Computed values

formula & case & functional & remark & Si 2p3/2 binding energy (referenced to the vacuum level of the adsorbate-free surface, calibrated to one measured line) [eV] & E$_B$(Si 2p3/2) − E$_B$(substrate Si 2p3/2) [eV] \\
\hline
Si(100)-2×1 surface saturated with H–Si–Si–NH$_2$ dimers, all oriented the same way within a row & surface Si atom (bonded to N and Si, and to F and Cl of the adsorbate; 0.5 Å above the adsorbate-free surface's top heavy atom) beside reacted ClF3 (split into Cl (on Si) and 3 × F (on Si)), coverage 0.85 per nm² & HSE06 ΔSCF on r2SCAN+rVV10 geometries & other products may be lower & 106.43 & 3.08 \\